Calculated properties

[PET-OMat-S (machine-learned potential)] TaTiV2Si8 [C222]: Hill-averaged shear modulus GH = 121.1 GPa, polycrystalline Young's modulus (Hill) = 292.6 GPa, highest Γ-point phonon frequency of the simulation cell = 451.3 1/cm, formation energy referenced to the F222 phases of TiVSi₄ and TaVSi₄ = -3.171 meV per atom
[PBE] β-Ge₃N₄ [P6₃/m], neutral vacant nitrogen site (VN) (site 1 of 2), 42-atom cell: mean outward relaxation of the nearest neighbours around the defect = -0.093 Å, maximum host-atom displacement = 0.093 Å
[AM05] MoSSe [Cm], bismuth incorporated on the molybdenum sublattice (BiMo) (next to 2 S and 4 Se), 1 in 8 (remark: doubtful): total spin magnetic moment of the cell = 0.000 Bohr magnetons, largest atomic spin magnetic moment = 0.000 Bohr magnetons
[rev-vdW-DF2] Zr₂CS MAX phase, neutral vacant sulfur site (VS), 32-atom cell (remark: doubtful): DOS within ~0.4 eV of EF = 0.265 states/eV per atom
[PET-MAD-S 1.6 (machine-learned potential)] CsYHgSe₃ [Cmcm], (110) surface plane, 12.2 Å film: surface energy per unit area = 0.33 J/m2
[r2SCAN] In₅P₂As₃ [Cm], neutral indium antisite on the arsenic site (InAs) (site 3 of 3), 30-atom cell (remark: doubtful: the moment doesn't fit the electron count, so bands are partly filled on this k-mesh): total spin magnetic moment of the cell = 0.695 Bohr magnetons, largest atomic spin magnetic moment = 0.114 Bohr magnetons
[LDA] InAlO₃ [P6₃/mmc], neutral fluorine interstitial (Fᵢ), 30-atom cell (remark: doubtful): total spin magnetic moment of the cell = 0.217 Bohr magnetons, largest atomic spin magnetic moment = 0.075 Bohr magnetons
[r2SCAN] V₅Si₃ [P6₃/mcm], neutral vacant vanadium site (Va_V) (15-fold site), 32-atom cell, V-rich (remark: doubtful: it includes the strain energy of another functional's geometry): energy of formation = 2.87 eV
[PET-MAD-S 1.6 (machine-learned potential)] Ti₄Ru₂C₃N₃ [Pm]: formation energy per atom = -0.81 eV/atom
[PBE] Z-phase NbCrN, (100) surface plane, 4.5 Å film (remark: doubtful): surface energy per unit area = 3.03 J/m2
[PBE] Ba₂LaNbO₆ [C2/m]: calculated largest gap near EF = 3.183 eV, calculated E_LUMO − E_HOMO = 3.183 eV
[PW91] CoCu [P6̄m2], (112̄0) surface plane, 4.9 Å film: DOS within ~0.2 eV of EF = 1.099 states/eV per atom, largest atomic spin magnetic moment = 1.934 Bohr magnetons
[PBEsol] TiRuO₄ [Cmmm], (010) surface plane, 6.6 Å film: WF = 5.62 eV
[HSE03] InP, thin film exposing the (110) face, about 8 Å thick, with Sb for the outermost P: calculated direct gap Eg,dir = 1.093 eV
[PBEsol] rutile GeO₂, (110) surface plane, 12.5 Å film: VBM depth below vacuum = 7.91 eV
[PBE+D3(BJ)] GeSSe [P3m1], phosphorus incorporated on the sulfur sublattice (PS) (site 1 of 2), 12.5% P: a-axis length = 3.562 Å, unit-cell parameter c = 10.88 Å, average distance from the impurity site to the 3 nearest atoms = 2.477 Å, ΔV/V (per-atom volumes) = -3.994 %
[MS2] BaCuTeF [P4/nmm], (100) surface plane, 4.3 Å film: calculated electronic band gap = 0.90 eV; vs experiment: bulk BaCuTeF (P4/nmm): band gap = 2.3 eV (298 K, bulk sample)
[PBE] Hf₂S [P6₃/mmc], chlorine incorporated on the sulfur sublattice (ClS), 1 in 8: DOS within ~0.4 eV of EF = 0.500 states/eV per atom
[PBE+D3(BJ)] Al₄P₃As [R3m], (112̄0) surface plane, 7.9 Å film: VBM depth below vacuum = 5.63 eV
[PBE+D3(BJ)] Li₁₂Cl₉I₂Br [C2/m]: average volume per atom = 17.9 Å^3/atom
[LDA] Ti₃MoN₂ [Imm2], (100) surface plane, 4.1 Å film: WF = 3.74 eV
[r2SCAN] SrSnP [P4/nmm], (100) surface plane, 6.5 Å film (remark: doubtful: it includes the strain energy of another functional's geometry): surface energy per unit area = 0.73 J/m2
[PBEsol] Ba₂HfZrO₆ [P4/mmm], neutral vacant oxygen site (VO) (next to 2 Hf), 30-atom cell, from the pure elements (remark: doubtful): energy of formation = 6.68 eV
[PBE+D3(BJ)] hexagonal GaTe [P63/mmc], sheet, 2 layers: VBM depth below vacuum = 4.88 eV; vs experiment: GaTe (C2/m): ionisation energy = 4.95 eV